First-principles data

Compound & Space group & observed & Method & Remark & Heat of formation [eV atom⁻¹] \\
\hline
orthorhombic V$_{2}$NbSi & Ama2 & - & HSE06 & doubtful: it includes the strain energy of another functional's geometry & -0.46 \\
Tl2Li3I5 & C2/m & - & HSE06 & - & -1.16 \\
orthorhombic Ga$_{3}$InAs$_{2}$P$_{2}$ & Amm2 & - & AM05 & doubtful: it includes the strain energy of another functional's geometry & -0.30 \\
orthorhombic PtNiMoTa & Pmmm & - & PET-OMat-S (machine-learned potential) & - & -0.32 \\
monoclinic Sc$_{3}$H$_{2}$FBr$_{3}$I$_{3}$ & Cm & - & rVV10 & - & -1.74 \\
monoclinic Mg$_{5}$AsP$_{7}$ & Cm & - & LDA & doubtful: it includes the strain energy of another functional's geometry & -0.42 \\
monoclinic ScCsSe$_{2}$ & C2/c & - & r2SCAN & - & -1.76 \\
orthorhombic La$_{2}$OTeS & Ima2 & - & SCAN+rVV10 & - & -2.75 \\
cubic Rh$_{2}$Ca & Fd$\bar{3}$m & - & r2SCAN & - & -0.44 \\
tetragonal Mn$_{3}$Nb$_{2}$Ti & P4/mmm & - & AM05 & doubtful: it includes the strain energy of another functional's geometry & -0.20 \\
monoclinic PtSnS$_{2}$Se$_{2}$ & Cm & - & rev-vdW-DF2 & - & -0.43 \\
tetragonal Pd$_{5}$YSb & P4/mmm & - & SevenNet-0 (machine-learned potential) & - & -0.65 \\
orthorhombic TiSiO$_{4}$ & Cmmm & - & N12 & - & -2.79 \\
PbB2Se3S & C2 & - & SCAN & doubtful: it includes the strain energy of another functional's geometry & -0.35 \\
γ-SnCsBr$_{3}$ & - & - & HSE06 & - & -1.34 \\
Mo3N & P-6m2 & - & rVV10 & doubtful: it includes the strain energy of another functional's geometry & -0.07 \\
MoPt2-type CrNi2 & Immm & - & LDA & doubtful: it includes the strain energy of another functional's geometry & -0.05 \\
hexagonal PtBaTe & P$\bar{6}$m2 & - & LDA & - & -1.11 \\
hexagonal BaCl$_{2}$ & - & BaCl2 (α, Pnma): formation enthalpy -858.6 kJ/mol, or -2.966 eV/atom (298.15 K, solution calorimetry) & r2SCAN & - & -2.95 \\
tetragonal HfTe & I4$_{1}$md & - & LDA & - & -0.78 \\
tetragonal Ga$_{2}$S$_{3}$ & I4$_{1}$md & Ga2S3 (Cc): formation enthalpy -122.8 kcal/mol (298 K) & WC & doubtful: it includes the strain energy of another functional's geometry & -0.66 \\
Rh2AgZn3 & P4/mmm & - & SOGGA11 & - & -0.27 \\
trigonal Ga$_{2}$CdPt$_{2}$ & P$\bar{3}$m1 & - & TM & doubtful: the cell isn't fully relaxed & -0.43 \\
IrNi & R-3m & - & MACE-MPA-0 (machine-learned potential) & - & 0.03 \\
orthorhombic Ca$_{8}$N$_{2}$Sb$_{2}$TeSe & Amm2 & - & HSE06 & - & -1.35 \\
tetragonal Ta$_{2}$Ge & I4/mmm & - & r2SCAN & - & -0.18 \\
rhombohedral SnNi$_{3}$Ca$_{2}$ & R$\bar{3}$m & - & HSE06 & doubtful: it includes the strain energy of another functional's geometry & -0.26 \\
monoclinic Sn$_{4}$PbMgSeS$_{5}$ & Pm & - & MACE-MPA-0 (machine-learned potential) & - & -0.56 \\
rhombohedral SnRbBr$_{3}$ & R$\bar{3}$c & - & PET-OMAD-S (machine-learned potential) & - & -1.30 \\
cubic AlIrHfBa & F$\bar{4}$3m & - & BLYP & doubtful: it includes the strain energy of another functional's geometry & 0.08 \\
rhombohedral Zn$_{5}$Mg$_{2}$STe$_{6}$ & R3m & - & PBEsol & - & -0.53 \\
monoclinic Ga$_{2}$AlInTeSe$_{3}$ & Cm & - & r2SCAN+D3(BJ) & - & -0.61 \\